Simulation summary

Formula, Symmetry, Theory, Result
FeAuO4, I41md, r²SCAN+U, "rms displacement at 298 K (Fe, c) 0.057 Å; rms displacement at 298 K (Fe, perpendicular to c) 0.067 Å; rms displacement at 298 K (Au, c) 0.046 Å; rms displacement at 298 K (Au, perpendicular to c) 0.049 Å; rms displacement at 298 K (O, c) 0.064 Å; rms displacement at 298 K (O, perpendicular to c) 0.089 Å"
CH3KO4S, P21/c, r²SCAN+rVV10, "rms displacement at 298 K (C, a) 0.163 Å; rms displacement at 298 K (C, b) 0.196 Å; rms displacement at 298 K (C, c) 0.181 Å; rms displacement at 298 K (O, a) 0.167 Å; rms displacement at 298 K (O, b) 0.145 Å; rms displacement at 298 K (O, c) 0.160 Å"
In3GaN4, No. 8, r2SCAN meta-GGA, "rms displacement at 298 K (N, a) 0.074 Å; rms displacement at 298 K (N, b) 0.074 Å; rms displacement at 298 K (N, c) 0.073 Å"
PbVO3Cl, No. 62, r²SCAN+rVV10, "rms displacement at 298 K (O, a) 0.116 Å; rms displacement at 298 K (O, b) 0.103 Å; rms displacement at 298 K (O, c) 0.108 Å; rms displacement at 298 K (Cl, a) 0.108 Å; rms displacement at 298 K (Cl, b) 0.101 Å; rms displacement at 298 K (Cl, c) 0.127 Å"
Cu3V2O8, P21/c, r2SCAN meta-GGA, "rms displacement at 298 K (Cu, a) 0.076 Å; rms displacement at 298 K (Cu, b) 0.071 Å; rms displacement at 298 K (Cu, c) 0.097 Å; rms displacement at 298 K (V, a) 0.067 Å; rms displacement at 298 K (V, b) 0.065 Å; rms displacement at 298 K (V, c) 0.082 Å"
CoGaV3Se8, No. 160, r2SCAN meta-GGA, "rms displacement at 298 K (Se, c) 0.087 Å; rms displacement at 298 K (Se, perpendicular to c) 0.086 Å"
NaCdPO4 (sodium cadmium phosphate), No. 62, r2SCAN meta-GGA, "rms displacement at 298 K (P, a) 0.076 Å; rms displacement at 298 K (P, b) 0.077 Å; rms displacement at 298 K (P, c) 0.071 Å; rms displacement at 298 K (O, a) 0.101 Å; rms displacement at 298 K (O, b) 0.101 Å; rms displacement at 298 K (O, c) 0.091 Å"
Sc2IrO6, No. 136, r2SCAN meta-GGA, "rms displacement at 298 K (Sc, c) 0.060 Å; rms displacement at 298 K (Sc, perpendicular to c) 0.074 Å; rms displacement at 298 K (Ir, c) 0.048 Å; rms displacement at 298 K (Ir, perpendicular to c) 0.053 Å; rms displacement at 298 K (O, c) 0.071 Å; rms displacement at 298 K (O, perpendicular to c) 0.082 Å"
AgPd2S3, P-3m1, r2SCAN meta-GGA, "rms displacement at 298 K (Ag, c) 0.108 Å; rms displacement at 298 K (Ag, perpendicular to c) 0.144 Å; rms displacement at 298 K (Pd, c) 0.111 Å; rms displacement at 298 K (Pd, perpendicular to c) 0.086 Å; rms displacement at 298 K (S, c) 0.118 Å; rms displacement at 298 K (S, perpendicular to c) 0.100 Å"
Na2PdSe2, Cmc21, r2SCAN meta-GGA, "rms displacement at 298 K (Na, a) 0.159 Å; rms displacement at 298 K (Na, b) 0.142 Å; rms displacement at 298 K (Na, c) 0.166 Å; rms displacement at 298 K (Pd, a) 0.088 Å; rms displacement at 298 K (Pd, b) 0.110 Å; rms displacement at 298 K (Pd, c) 0.106 Å"
Li2CdSnS4, Pmn21, r2SCAN meta-GGA, "rms displacement at 298 K (Li, a) 0.147 Å; rms displacement at 298 K (Li, b) 0.149 Å; rms displacement at 298 K (Li, c) 0.153 Å; rms displacement at 298 K (Cd, a) 0.126 Å; rms displacement at 298 K (Cd, b) 0.139 Å; rms displacement at 298 K (Cd, c) 0.137 Å"
BaY2ZnO5, No. 62, r2SCAN meta-GGA, "rms displacement at 298 K (Zn, a) 0.076 Å; rms displacement at 298 K (Zn, b) 0.075 Å; rms displacement at 298 K (Zn, c) 0.065 Å; rms displacement at 298 K (O, a) 0.083 Å; rms displacement at 298 K (O, b) 0.086 Å; rms displacement at 298 K (O, c) 0.086 Å"
FeSbTe, No. 14, r2SCAN meta-GGA, "rms displacement at 298 K (Fe, a) 0.069 Å; rms displacement at 298 K (Fe, b) 0.063 Å; rms displacement at 298 K (Fe, c) 0.069 Å; rms displacement at 298 K (Sb, a) 0.074 Å; rms displacement at 298 K (Sb, b) 0.069 Å; rms displacement at 298 K (Sb, c) 0.074 Å"
Y2Cu(SO4)2(TeO3)2, No. 2, r2SCAN meta-GGA, "rms displacement at 298 K (Te, a) 0.072 Å; rms displacement at 298 K (Te, b) 0.083 Å; rms displacement at 298 K (Te, c) 0.080 Å; rms displacement at 298 K (S, a) 0.085 Å; rms displacement at 298 K (S, b) 0.079 Å; rms displacement at 298 K (S, c) 0.080 Å"
NdNiAl, No. 189, r2SCAN meta-GGA, "rms displacement at 298 K (Nd, c) 0.090 Å; rms displacement at 298 K (Nd, perpendicular to c) 0.086 Å; rms displacement at 298 K (Ni, c) 0.087 Å; rms displacement at 298 K (Ni, perpendicular to c) 0.109 Å; rms displacement at 298 K (Al, c) 0.086 Å; rms displacement at 298 K (Al, perpendicular to c) 0.092 Å"
LaTeCl, No. 129, r²SCAN+rVV10, "rms displacement at 298 K (La, c) 0.091 Å; rms displacement at 298 K (La, perpendicular to c) 0.088 Å; rms displacement at 298 K (Te, c) 0.089 Å; rms displacement at 298 K (Te, perpendicular to c) 0.094 Å; rms displacement at 298 K (Cl, c) 0.102 Å; rms displacement at 298 K (Cl, perpendicular to c) 0.096 Å"